According to PBE+D3(BJ), a two-dimensional (2D) nanosheet of WSSe in R3m, No. 160 (thickness 1 layer) has a cleavage energy of 0.58 J/m².
According to DFT (PBE), a neutral cobalt vacancy (next to 11 Al and 1 Co) in Co3Al8 in C2/m, No. 12 (simulation box of 33 atoms) has a density of states within about 0.4 eV of the Fermi level of 0.445 states/eV per atom.
At the GFN1-xTB (tight binding) level, HfGeSi4N8 in Pm, No. 6 shows a highest zone-centre vibration of the computed cell of 988.7 cm⁻¹.
According to PBE+D3, ordered Mg0.5Cd0.5O in P4/mmm, No. 123 has a volume of 12.0 Å³ per atom.